First-principles data

Crystal, Symmetry, System, Functional, Remark, Result, observed
fluorinated (-111)-oriented slab of monoclinic ZrO2 with 18.0 × 10¹⁴ fluorine atoms per cm², -, "reaction Zr* + TMEDA(g) → Zr(TMEDA)* (TMEDA = tetramethylethylenediamine) at a top Zr atom (originally bonded to already come out onto the surface, 6.4 Å from its site, and has 6 F), in a rebuilt form of the surface, 1.33 nm² cell", ωB97M-V//r²SCAN+rVV10, "not checked against measurements; the surface has many rebuilt forms, and lower ones may exist; the surface is metastable, as it has a lower form", reaction energy of the ligand's uptake -2.86 eV, -
gas-phase reaction PH → P + H, -, -, a collision-limit estimate on CCSD(T)//PBE0-D3(BJ), not checked against measurements, log10 of an upper bound on the high-pressure rate constant in s⁻¹ (200 °C) -17.3; log10 of an upper bound on the high-pressure rate constant in s⁻¹ (300 °C) -11.7; log10 of an upper bound on the high-pressure rate constant in s⁻¹ (400 °C) -7.7, -
OH⁺ formation by elimination of neutral CF3CO from gas-phase CF3COOH⁺, -, parent molecule: trifluoroacetic acid, ωB97M-V//ωB97X-D3(BJ), not checked against measurements, dissociation energy at 0 K 6.25 eV, -
3C-SiC (space group F-43m) with 1.56% of the Si atoms replaced by Al (7.6×10²⁰ cm⁻³), -, "periodic array of neutral dopants, at the undoped r2SCAN lattice, no spin-orbit coupling", TASK on r²SCAN geometries, the same calculation in HSE06 missed its lab check, theoretical change in the band gap (undoped host with as many holes in jellium) 0.021 eV; optical effective mass (undoped host with as many holes in jellium) 0.655 m_e; unscreened plasma energy (undoped host with as many holes in jellium) 1.26 eV, -
bixbyite In2O3, Ia-3, "interstitial O (O_i), charge 0, C1 symmetry, local vibrational mode: the only one, mainly a stretch of O-O", r2SCAN, "its lab check passed, but had no case like this", isotope shift of the harmonic wavenumber (¹⁸O in place of ¹⁶O at the defect's O) -24.6 cm-1; isotope shift of the harmonic wavenumber (¹⁸O in place of ¹⁶O at an O 1.49 Å from the defect's O) -26.2 cm-1, -
4H-SiC, P63mc, "Ag on Si's site, in its lowest form at each charge", HSE06, not checked against measurements, "lowest principal value of the elastic dipole (positive if it expands the crystal) (charge +1, Fermi level at the valence band top) 7.9 eV; middle principal value of the elastic dipole (positive if it expands the crystal) (charge +1, Fermi level at the valence band top) 12.1 eV; highest principal value of the elastic dipole (positive if it expands the crystal) (charge +1, Fermi level at the valence band top) 15.3 eV", -
hexagonal GaN, -, "complex of substitutional Fe on the Ga site and a vacant N site (Fe_Ga–Va_N), charge +3, spin 5/2, about C3v symmetry", PBEsol on HSE06 geometries, -, net spin on all the Fe atoms 3.74 electrons; net spin on all the Ga atoms 0.18 electrons; net spin on all the N atoms 1.07 electrons, -
α-Al2O3, R-3c, "substitutional C on the O site (C_O), charge +1, spin 1/2, about C1 symmetry, nucleus: O with 1 C at 1.56 Å and 3 Al at 1.86 to 2.06 Å, 1.56 Å from the atom with the most spin", HSE06, this charge is never the stable one, principal ¹⁷O hyperfine value (smallest in size) 2.16 MHz; principal ¹⁷O hyperfine value (middle in size) 5.42 MHz; principal ¹⁷O hyperfine value (largest in size) -15.8 MHz; core-polarization part of the isotropic ¹⁷O hyperfine coupling 2.77 MHz, -
a-SiO2 with an OH site density of 4.1 sites/nm², -, "reaction C3H9Si* + H2 → C3H10Si + H* at a full inhibitor layer of (dimethylamino)trimethylsilane (bound by SiMe3(NMe2) + H* → SiC3H9* + C2H7N; 2.8 per nm²), 1.45 nm² cell", rev-vdW-DF2//r²SCAN+rVV10, r2SCAN+rVV10 missed its lab check on layers' densities and losses; one patch of a glass that a learned potential made; the slab has a lower form, activation barrier (from the adsorbed state) 2.41 eV; transition-state energy (relative to the separated reactants) 2.38 eV; reaction energy (from the separated reactants to the adsorbed products) 0.77 eV; reaction energy (from the separated reactants to the separated products) 1.13 eV; desorption energy of the gaseous product 0.36 eV, -
[IrCl3(H2O)3]⁺ in aqueous solution, -, "octahedral, doublet", B3LYP-D4/C-PCM with no outer waters, -, highest harmonic wavenumber 3756 cm-1, -
decomposition of adsorbed RhF to Rh and F adatoms on Rh(111) precovered with 23.8 × 10¹⁴ B atoms/cm², -, 1.01 nm² cell, optB88-vdW//rev-vdW-DF2, this method puts whole depositions too far uphill; the surface itself rearranges; a bond is so stretched that an adsorbate may be little more than its pieces; the layer rearranges into a lower form than its reference; an adsorbed state may be short-lived; the layer has a lower arrangement that the search missed, reaction energy (each species adsorbed separately) -1.45 eV, -
antipolar orthorhombic (Pbca) HfO2 with Y on 3.12% of the cation sites and F on 1.56% of the anion sites, -, "stress-free, one quasi-random Hf31YO63F cell", HSE06 on r²SCAN+rVV10 geometries, not checked against measurements, highest filled level relative to the polar Pca21 phase's (aligned at the anions) -0.12 eV; lowest empty level relative to the polar Pca21 phase's (aligned at the anions) -0.20 eV, -
gaseous PbI2, -, name: lead diiodide, binary-encounter-Bethe (BEB) theory on Hartree-Fock orbitals with an ωB97M-V threshold, "not checked against measurements; too low, as an outer core shell is left out", total electron-impact ionization cross section at 10 eV 0.411 Å²; total electron-impact ionization cross section at 12 eV 2.45 Å²; total electron-impact ionization cross section at 15 eV 5.76 Å²; total electron-impact ionization cross section at 20 eV 9.66 Å²; total electron-impact ionization cross section at 30 eV 13.7 Å²; total electron-impact ionization cross section at 50 eV 15.4 Å², -
"o-HfO2 (Pca2₁, polar)", -, "(001) film at -1% biaxial strain, single domain, axis 1 the long one and 3 along the polarization as counted from fluorite", PBEsol, not checked against measurements, "piezoelectric constant d33,f of a clamped film (along its normal) -2.57 pm/V", -
Al(CH3)Br2 adsorbed on the Mo (111) facet, -, -, rev-vdW-DF2, this method missed its lab check on binding energies, harmonic free energy of adsorption at 10 Pa (200 °C) -2.34 eV; harmonic free energy of adsorption at 10 Pa (300 °C) -2.06 eV; harmonic free energy of adsorption at 10 Pa (400 °C) -1.78 eV, -
amorphous InGaZnO4, -, "Zn atom (bonded to 4 O at 1.96 to 2.08 Å), defect-free, quenched sample 5", r2SCAN, such values missed their lab check; a learned potential made the glass, quadrupole coupling C_Q of ⁶⁷Zn -18.4 MHz; field-gradient asymmetry η 0.83, -
regular O atom near the interface of amorphous Al2O3 on ZnO(11-20), -, "5.3 Å into the amorphous Al2O3 from interface 1, total charge +1, reaction: O-H → H on another O, sought towards the channel's middle", r2SCAN, one path at one site in one model; may include a change elsewhere in the stack; not checked against measurements, forward barrier 1.11 eV; reverse barrier 1.01 eV; reaction energy (final less initial state) 0.10 eV, -
the aqueous cleavage of the Si-O bond of Si(OH)F2-OSiH3 (a cluster model of SiO2) by H2O2 (keeping its O-O bond), -, "3 further explicit waters, etchant at 1 mol/L, associative path", ωB97M-V/C-PCM//B3LYP-D4, this method missed its lab check, "Gibbs energy barrier at 25 °C (largest rise from the reactants or any minimum reached first) 69.8 kJ/mol; log10 of the Eyring rate per bond in s⁻¹ (25 °C, 1 mol/L of etchant) 0.6", -
the gas-phase dissociation SiF3(OiPr) → SiF3 + OiPr, -, -, ωB97M-V//ωB97X-D3(BJ), not checked against measurements, bond dissociation energy at 0 K 5.50 eV, -
cubic BAs, -, "substitutional Si on the B site (Si_B), in its lowest form at each charge", HSE06, not checked against measurements, "isotropic principal value of the elastic dipole (positive if it expands the crystal) (charge +1, Fermi level at the valence band top) 12.7 eV", -
gaseous TiCl2(NMe2), -, name: dichloro(dimethylamido)titanium, ωB97X-D3(BJ), -, zero-point energy 2.312 eV, -
"w-AlN:(Hf,C) with Hf substituting 4.17% of cations and C substituting 4.17% of anions", -, "stress-free, one quasi-random Al46Hf2C2N46 cell", PBEsol, not checked against measurements, lattice constant a 3.148 Å; lattice constant c 4.965 Å, -
Ni3Al, Pm-3m, -, PBEsol on rescaled r²SCAN geometries, "run without spin, though r2SCAN would give the crystal moments", formation energy -0.5 eV/atom, "formation enthalpy = -153.1 kJ/mol (cubic, 298 K)"
bare cobalt(0001), -, "reaction MoOF4 → MoF4* + O*, 0.84 nm² cell", optB88-vdW//r²SCAN+rVV10, not checked against measurements; a structure isn't fully relaxed, reaction energy (from the separated reactants to the adsorbed products) -1.23 eV, -